HISS predicts that rhombohedral In4HgSb4Se (R3m) has a calculated min. direct gap of 0.446 eV and an orientationally averaged effective hole mass (harmonic average) of 0.090 m_e.
r²SCAN predicts that trigonal SnPb3S2Te2 (P3m1) (at 6 GPa) has an average DOS within approximately ±0.2 eV of the Fermi level of 0.353 states/eV per atom.
LAK predicts that VRh2Ir (P4/mmm) has an average DOS within approximately ±0.2 eV of the Fermi level of 0.506 states/eV per atom and an average Fermi velocity of 5.208 10⁵ m/s.
r2SCAN+SOC predicts that tetragonal Cu2AuSbS4 (I-42m) (-2% uniaxial strain along [001]) has a calculated energy gap of 0.0 eV.
M06-2X gives rhombohedral AlKSbH (R3m) (+2% biaxial strain in the (0001) plane, other dimensions held) a calculated energy gap of 4.1 eV.
vdW-DF-cx gives trigonal ZrSb2O6F2 (P-3m1) an orientationally averaged effective hole mass (harmonic average) of 2.244 m_e.
OFR2 predicts that triclinic Bi4MgO8 (P-1) has a calculated min. direct gap of 1.018 eV.
evGW@r2SCAN gives tetragonal InSc3N4 (I4/mmm) (at 4.5 GPa) a calculated min. direct gap of 2.041 eV.